{"formula": "Bi1 Ga1 Se2", "sg": "No. 166", "xc": "DFT-LDA", "elastic constant C44 [GPa]": 50.69, "isotropic Poisson ratio (VRH)": 0.228, "polycrystalline P-wave velocity [km/s]": 3.571, "aggregate shear-wave velocity V_S [km/s]": 2.121, "θ_D^el [K]": 238.5}
{"formula": "Li4 P2 Zn1", "sg": "No. 166", "xc": "MACE-MPA-0 (machine-learned potential)", "elastic constant C44 [GPa]": 5.46, "isotropic Poisson ratio (VRH)": 0.313}
{"formula": "PtPdGe2Si2", "sg": "R-3m", "xc": "MACE-MPA-0 (machine-learned potential)", "elastic constant C44 [GPa]": 16.58, "isotropic Poisson ratio (VRH)": 0.434, "polycrystalline P-wave velocity [km/s]": 4.277, "aggregate shear-wave velocity V_S [km/s]": 1.456, "θ_D^el [K]": 189.5}
{"formula": "Co3 Cu2", "sg": "No. 166", "xc": "MACE-MPA-0 (machine-learned potential)", "elastic constant C44 [GPa]": 59.32, "isotropic Poisson ratio (VRH)": 0.307, "polycrystalline P-wave velocity [km/s]": 5.393, "aggregate shear-wave velocity V_S [km/s]": 2.848, "θ_D^el [K]": 422.9}
{"formula": "Nb8 Re1", "sg": "No. 139", "xc": "PET-OMat-S (machine-learned potential)", "elastic constant C44 [GPa]": 15.23, "isotropic Poisson ratio (VRH)": 0.432, "polycrystalline P-wave velocity [km/s]": 4.803, "aggregate shear-wave velocity V_S [km/s]": 1.666, "θ_D^el [K]": 215.8}
{"formula": "Fe2 Ge1 Ni9", "sg": "No. 123", "xc": "MACE-MPA-0 (machine-learned potential)", "elastic constant C44 [GPa]": 121.7, "isotropic Poisson ratio (VRH)": 0.301, "polycrystalline P-wave velocity [km/s]": 6.105, "aggregate shear-wave velocity V_S [km/s]": 3.259, "θ_D^el [K]": 483.7}
{"formula": "Br1 Cl5 Cs2 Pb1", "sg": "No. 107", "xc": "PET-MAD-S 1.6 (machine-learned potential)", "elastic constant C44 [GPa]": 8.50, "isotropic Poisson ratio (VRH)": 0.241, "polycrystalline P-wave velocity [km/s]": 2.320, "aggregate shear-wave velocity V_S [km/s]": 1.355, "θ_D^el [K]": 138.9}
{"formula": "Bi1 Cd2 Ga1 O6", "sg": "No. 146", "case": "in the unit cell of Mg2GaBiO6", "xc": "MACE-MPA-0 (machine-learned potential)", "elastic constant C44 [GPa]": 66.01, "isotropic Poisson ratio (VRH)": 0.381, "polycrystalline P-wave velocity [km/s]": 6.121, "aggregate shear-wave velocity V_S [km/s]": 2.684, "θ_D^el [K]": 400.2}
{"formula": "Pd3 V2 Zn1", "sg": "No. 123", "xc": "PET-OMat-S (machine-learned potential)", "elastic constant C44 [GPa]": 93.66, "isotropic Poisson ratio (VRH)": 0.305, "polycrystalline P-wave velocity [km/s]": 5.390, "aggregate shear-wave velocity V_S [km/s]": 2.853, "θ_D^el [K]": 391.2}
{"formula": "ordered Cd0.5Zn0.5S0.25Te0.75", "sg": "No. 160", "xc": "GGA-PBEsol", "elastic constant C44 [GPa]": 16.10, "isotropic Poisson ratio (VRH)": 0.340, "polycrystalline P-wave velocity [km/s]": 3.526, "aggregate shear-wave velocity V_S [km/s]": 1.735, "θ_D^el [K]": 189.6}
{"formula": "La2CdZnP2O2", "sg": "P-4m2", "case": "on the lattice of La2CdZnAs2O2", "xc": "MACE-MPA-0 (machine-learned potential)", "elastic constant C44 [GPa]": 21.43, "isotropic Poisson ratio (VRH)": 0.292, "polycrystalline P-wave velocity [km/s]": 4.139, "aggregate shear-wave velocity V_S [km/s]": 2.243, "θ_D^el [K]": 275.9}
{"formula": "Hg2 S5 Se1 Zn4", "sg": "No. 156", "xc": "PET-OMat-S (machine-learned potential)", "elastic constant C44 [GPa]": 18.26, "isotropic Poisson ratio (VRH)": 0.330, "polycrystalline P-wave velocity [km/s]": 4.019, "aggregate shear-wave velocity V_S [km/s]": 2.027, "θ_D^el [K]": 238.4}
{"formula": "Ag3 F1 S3 Te1", "sg": "No. 160", "xc": "GGA-PBEsol", "elastic constant C44 [GPa]": 3.64, "isotropic Poisson ratio (VRH)": 0.435, "polycrystalline P-wave velocity [km/s]": 3.083, "aggregate shear-wave velocity V_S [km/s]": 1.048, "θ_D^el [K]": 125.2, "hole eff. mass (directional harmonic avg.) [m₀]": 0.659}
{"formula": "Ca3 O3 S4 Ta2", "sg": "No. 173", "xc": "SevenNet-l3i5 (machine-learned potential)", "elastic constant C44 [GPa]": 19.58, "isotropic Poisson ratio (VRH)": 0.335, "polycrystalline P-wave velocity [km/s]": 4.064, "aggregate shear-wave velocity V_S [km/s]": 2.026, "θ_D^el [K]": 254.1}
{"formula": "Cd4 S3 Te3 Zn2", "sg": "No. 156", "xc": "Stillinger-Weber (force field)", "elastic constant C44 [GPa]": 27.09, "isotropic Poisson ratio (VRH)": 0.283, "polycrystalline P-wave velocity [km/s]": 4.204, "aggregate shear-wave velocity V_S [km/s]": 2.312, "θ_D^el [K]": 254.5}
{"formula": "LaIrAl", "sg": "P-62m", "xc": "SevenNet-l3i5 (machine-learned potential)", "elastic constant C44 [GPa]": 20.48, "isotropic Poisson ratio (VRH)": 0.416, "polycrystalline P-wave velocity [km/s]": 3.683, "aggregate shear-wave velocity V_S [km/s]": 1.397, "θ_D^el [K]": 170.7}
{"formula": "Cd2 Hg1 Se3", "sg": "No. 156", "xc": "Stillinger-Weber (force field)", "elastic constant C44 [GPa]": 24.11, "isotropic Poisson ratio (VRH)": 0.284, "polycrystalline P-wave velocity [km/s]": 3.664, "aggregate shear-wave velocity V_S [km/s]": 2.011, "θ_D^el [K]": 220.2}
{"formula": "Al3 Co2 Ti3", "sg": "No. 189", "xc": "EAM (force field)", "remark": "doubtful: it relaxed to a cell whose proportions differ from the given one's by over 8%", "elastic constant C44 [GPa]": 39.53, "isotropic Poisson ratio (VRH)": 0.349, "polycrystalline P-wave velocity [km/s]": 5.300, "aggregate shear-wave velocity V_S [km/s]": 2.550, "θ_D^el [K]": 336.6}
{"formula": "Fe6 Ge1 In1", "sg": "No. 123", "xc": "PET-OMat-S (machine-learned potential)", "elastic constant C44 [GPa]": 95.37, "isotropic Poisson ratio (VRH)": 0.311, "polycrystalline P-wave velocity [km/s]": 4.860, "aggregate shear-wave velocity V_S [km/s]": 2.547, "θ_D^el [K]": 361.4}
{"formula": "Co2 Pd2 Pt1", "sg": "No. 107", "xc": "EAM (force field)", "elastic constant C44 [GPa]": 89.36, "isotropic Poisson ratio (VRH)": 0.368, "polycrystalline P-wave velocity [km/s]": 4.677, "aggregate shear-wave velocity V_S [km/s]": 2.139, "θ_D^el [K]": 302.9}
{"formula": "Cd4SnO5", "sg": "I4", "xc": "MACE-MPA-0 (machine-learned potential)", "elastic constant C44 [GPa]": 12.48, "isotropic Poisson ratio (VRH)": 0.403, "polycrystalline P-wave velocity [km/s]": 4.206, "aggregate shear-wave velocity V_S [km/s]": 1.698, "θ_D^el [K]": 236.0}
{"formula": "Cr4 Ta3", "sg": "No. 139", "case": "in the unit cell of Ta3Nb4", "xc": "r²SCAN", "remark": "doubtful", "elastic constant C44 [GPa]": 28.34, "isotropic Poisson ratio (VRH)": -0.084, "polycrystalline P-wave velocity [km/s]": 2.378, "aggregate shear-wave velocity V_S [km/s]": 1.745, "θ_D^el [K]": 213.5}
{"formula": "Cl3 Cs1 Hf1", "sg": "No. 194", "xc": "MACE-MPA-0 (machine-learned potential)", "elastic constant C44 [GPa]": 11.08, "isotropic Poisson ratio (VRH)": 0.299, "polycrystalline P-wave velocity [km/s]": 2.810, "aggregate shear-wave velocity V_S [km/s]": 1.506, "θ_D^el [K]": 163.5}
{"formula": "Cr3 Sc1 Ti2", "sg": "No. 123", "xc": "SevenNet-l3i5 (machine-learned potential)", "remark": "not the ground state", "elastic constant C44 [GPa]": 2.12, "isotropic Poisson ratio (VRH)": 0.461}
{"formula": "C5 Mo1 Si3 W1", "sg": "No. 160", "xc": "MACE-MPA-0 (machine-learned potential)", "elastic constant C44 [GPa]": 76.00, "isotropic Poisson ratio (VRH)": 0.274, "polycrystalline P-wave velocity [km/s]": 6.940, "aggregate shear-wave velocity V_S [km/s]": 3.870, "θ_D^el [K]": 570.0}
{"formula": "Ga1 Ni2 Pt1", "sg": "No. 119", "xc": "MACE-MPA-0 (machine-learned potential)", "elastic constant C44 [GPa]": 83.56, "isotropic Poisson ratio (VRH)": 0.355, "polycrystalline P-wave velocity [km/s]": 4.669, "aggregate shear-wave velocity V_S [km/s]": 2.213, "θ_D^el [K]": 316.9}
{"formula": "Al5 Co2 Rh1 Ru2", "sg": "No. 123", "xc": "MACE-MPA-0 (machine-learned potential)", "elastic constant C44 [GPa]": 119.0, "isotropic Poisson ratio (VRH)": 0.251, "polycrystalline P-wave velocity [km/s]": 6.889, "aggregate shear-wave velocity V_S [km/s]": 3.973, "θ_D^el [K]": 560.9}
{"formula": "ordered Ba0.5Ca0.5F", "sg": "No. 166", "xc": "PET-MAD-S 1.6 (machine-learned potential)", "elastic constant C44 [GPa]": 22.31, "isotropic Poisson ratio (VRH)": 0.260, "polycrystalline P-wave velocity [km/s]": 4.656, "aggregate shear-wave velocity V_S [km/s]": 2.651, "θ_D^el [K]": 293.8}
{"formula": "Pd2 Sn2 Y1", "sg": "No. 129", "xc": "PET-OMat-S (machine-learned potential)", "elastic constant C44 [GPa]": 19.31, "isotropic Poisson ratio (VRH)": 0.417, "polycrystalline P-wave velocity [km/s]": 3.756, "aggregate shear-wave velocity V_S [km/s]": 1.414, "θ_D^el [K]": 170.4}
{"formula": "Cl1 Pr1 Se1", "sg": "No. 129", "xc": "SevenNet-0 (machine-learned potential)", "elastic constant C44 [GPa]": 16.34, "isotropic Poisson ratio (VRH)": 0.348, "polycrystalline P-wave velocity [km/s]": 3.994, "aggregate shear-wave velocity V_S [km/s]": 1.927, "θ_D^el [K]": 220.5}
{"formula": "Al2 Fe2 Ir2 Ni1 Ti1", "sg": "No. 115", "xc": "SevenNet-l3i5 (machine-learned potential)", "remark": "not the ground state", "elastic constant C44 [GPa]": 104.9, "isotropic Poisson ratio (VRH)": 0.344, "polycrystalline P-wave velocity [km/s]": 5.654, "aggregate shear-wave velocity V_S [km/s]": 2.761, "θ_D^el [K]": 392.9}
{"formula": "Fe5 Ge1", "sg": "No. 164", "xc": "PET-OMat-S (machine-learned potential)", "elastic constant C44 [GPa]": 57.63, "isotropic Poisson ratio (VRH)": 0.296, "polycrystalline P-wave velocity [km/s]": 5.213, "aggregate shear-wave velocity V_S [km/s]": 2.804, "θ_D^el [K]": 410.7}